Calculated properties

* the aqueous half-reaction [Co(C2H7NO)(H2O)4]³⁺ + e⁻ ⇌ [Co(C2H7NO)(H2O)4]²⁺, ligand, in any protonation state: ethanolamine: PBE0-D3(BJ)/SMD//B3LYP-D4 with no outer waters and a literature proton hydration energy (remark: the same calculation in ωB97M-V/SMD missed its lab check; the method's mean absolute error on like measurements is 0.38 V) standard electrode potential relative to the standard hydrogen electrode (SHE) 2.35 V
* aqueous half-reaction [VO2Cl(H2O)3] + e⁻ ⇌ [VOCl(OH)2(H2O)]⁻ + H2O: ωB97M-V/SMD//B3LYP-D4 with 12 explicit outer waters (remark: the method's mean absolute error on like measurements is 0.19 V) standard electrode potential relative to the standard hydrogen electrode (SHE) 0.94 V
* aqueous half-reaction [Fe(OH)3(H2O)3] + e⁻ ⇌ [Fe(OH)3(H2O)]⁻ + 2 H2O: ωB97M-V/SMD//B3LYP-D4 with no outer waters and a literature proton hydration energy (remark: this method missed its lab check; the method's mean absolute error on like measurements is 0.49 V) standard electrode potential relative to the standard hydrogen electrode (SHE) 0.04 V
* the aqueous half-reaction [RuO3(OH)(H2O)] + H⁺ + e⁻ ⇌ [RuO(OH)4]: r²SCAN-D4/SMD//B3LYP-D4 with 12 explicit outer waters (remark: the method's mean absolute error on like measurements is 0.30 V; spin-contaminated; a structure keeps a stray imaginary mode) standard electrode potential relative to the standard hydrogen electrode (SHE) 1.23 V
* aqueous half-reaction [Ru(H2PO4)(H2O)5]²⁺ + e⁻ ⇌ [Ru(H2PO4)(H2O)5]⁺, ligand, in any protonation state: phosphate: PBE0-D3(BJ)/SMD//B3LYP-D4 with 12 explicit outer waters (remark: the method's mean absolute error on like measurements is 0.19 V) standard electrode potential relative to the standard hydrogen electrode (SHE) -0.10 V
* aqueous half-reaction [Co(C4H4O6)(H2O)4]⁺ + e⁻ ⇌ [Co(C4H4O6)(H2O)3] + H2O, ligand, in any protonation state: L-tartrate: PBE0-D3(BJ)/SMD//B3LYP-D4 with 12 explicit outer waters (remark: the method's mean absolute error on like measurements is 0.19 V) standard electrode potential relative to the standard hydrogen electrode (SHE) 1.74 V
* aqueous half-reaction [CeF3(H2O)5]⁺ + e⁻ ⇌ [CeF3(H2O)3] + 2 H2O: LC-ωPBE-D3(BJ)/SMD//B3LYP-D4 with no outer waters and a literature proton hydration energy (remark: the same calculation in ωB97M-V/SMD missed its lab check; the method's mean absolute error on like measurements is 0.44 V) standard electrode potential relative to the standard hydrogen electrode (SHE) 1.51 V
* aqueous half-reaction [Co(C5H7O2)(H2O)4]²⁺ + e⁻ ⇌ [Co(C5H7O2)(H2O)4]⁺, ligand, in any protonation state: acetylacetonate: PBE0-D3(BJ)/SMD//B3LYP-D4 with no outer waters and a literature proton hydration energy (remark: the same calculation in ωB97M-V/SMD missed its lab check; the method's mean absolute error on like measurements is 0.38 V; a ligand is largely a radical, so the oxidation state is only formal) standard electrode potential relative to the standard hydrogen electrode (SHE) 1.49 V
* aqueous half-reaction [MoO2F2(OH)(H2O)]⁻ + e⁻ ⇌ [MoOF2(OH)3]²⁻: r²SCAN-D4/SMD//B3LYP-D4 with 12 explicit outer waters (remark: the method's mean absolute error on like measurements is 0.30 V) standard electrode potential relative to the standard hydrogen electrode (SHE) -0.35 V
* aqueous half-reaction [Fe(NH3)2(H2O)4]³⁺ + e⁻ ⇌ [Fe(NH3)2(H2O)4]²⁺: LC-ωPBE-D3(BJ)/SMD//B3LYP-D4 with no outer waters and a literature proton hydration energy (remark: the same calculation in ωB97M-V/SMD missed its lab check; the method's mean absolute error on like measurements is 0.44 V) standard electrode potential relative to the standard hydrogen electrode (SHE) 1.60 V
* aqueous half-reaction [Cu(C2H3O2)(H2O)5]⁺ + e⁻ ⇌ [Cu(C2H3O2)(H2O)] + 4 H2O, ligand, in any protonation state: acetate: r²SCAN-D4/SMD//B3LYP-D4 with 12 explicit outer waters (remark: the method's mean absolute error on like measurements is 0.30 V) standard electrode potential relative to the standard hydrogen electrode (SHE) 0.05 V
* aqueous half-reaction [MoOF(OH)3]⁻ + H2O + e⁻ ⇌ [MoF(OH)5]²⁻: r²SCAN-D4/SMD//B3LYP-D4 with no outer waters and a literature proton hydration energy (remark: the same calculation in ωB97M-V/SMD missed its lab check; the method's mean absolute error on like measurements is 0.26 V) standard electrode potential relative to the standard hydrogen electrode (SHE) -1.79 V
* the aqueous half-reaction [Co(OH)2(H2O)4]⁺ + H⁺ + e⁻ ⇌ [Co(OH)(H2O)5]⁺: r²SCAN-D4/SMD//B3LYP-D4 with 12 explicit outer waters (remark: the method's mean absolute error on like measurements is 0.30 V) standard electrode potential relative to the standard hydrogen electrode (SHE) 1.00 V
* the aqueous half-reaction [MoO2Cl(OH)(H2O)2] + e⁻ ⇌ [MoOCl(OH)3(H2O)]⁻: ωB97M-V/C-PCM//B3LYP-D4 with no outer waters and a literature proton hydration energy (remark: the same calculation in ωB97M-V/SMD missed its lab check) standard electrode potential relative to the standard hydrogen electrode (SHE) 0.33 V
* aqueous half-reaction [MoOF3(H2O)2] + e⁻ ⇌ [MoF3(OH)2(H2O)]⁻: r²SCAN-D4/SMD//B3LYP-D4 with no outer waters and a literature proton hydration energy (remark: the same calculation in ωB97M-V/SMD missed its lab check; the method's mean absolute error on like measurements is 0.26 V) standard electrode potential relative to the standard hydrogen electrode (SHE) -0.70 V
* aqueous [SnF3(H2O)3]⁺/[SnF3]⁻ redox couple (2 e⁻, 3 H2O released on reduction): ωB97M-V/SMD//B3LYP-D4 with no outer waters and a literature proton hydration energy (remark: this method missed its lab check; the method's mean absolute error on like measurements is 0.49 V) standard electrode potential relative to the standard hydrogen electrode (SHE) 0.58 V